We ran RPBE//r2SCAN+rVV10 on the reaction O-AlBr2* + H2O → O-AlBr(OH)* + HBr (co-reactant's ligand exchange; following O-H* + AlBr3 → O-AlBr2* + HBr; the grafted Al is bonded to one O and one OH of the surface) on α-cristobalite SiO₂(101) surface with 4.9 single silanol groups/nm² (periodic cell with a 1.63 nm² cross section) (remark: not checked against measurements) and found that its reaction energy from separated reactants to separated products is 0.46 eV and its net energy change from isolated reactants to isolated products at the most favorable site examined is 0.03 eV. When a Ga atom (bonded to 3 C, and to O of the surface) of intact adsorbed GaEt3 on bare anatase-phase TiO₂ (101) substrate (surface coverage 0.86 nm⁻²) is calculated with HSE06 ΔSCF on r2SCAN+rVV10 geometries (remark: not checked against measurements), the shift in Ga 2p3/2 binding energy from Ga bonded to 3 C in gas-phase GaEt3 is -1.50 eV.